ωB97X-D3(BJ) run on the gas-phase ligand exchange IrF6 + GeH4 → IrHF5 + GeH3F finished: Ir–F bond distance (reacting bond, first reactant) = 1.83 angstrom, MBO of the reacting Ir–F bond in reactant 1 = 0.96, Hirshfeld partial charge on the Ir atom of the first reactant = 0.87 e, d(Ge–H) of the reacting bond in the second reactant = 1.53 angstrom, MBO of the reacting Ge–H bond in reactant 2 = 0.96, Hirshfeld charge on Ge in the second reactant = 0.24 e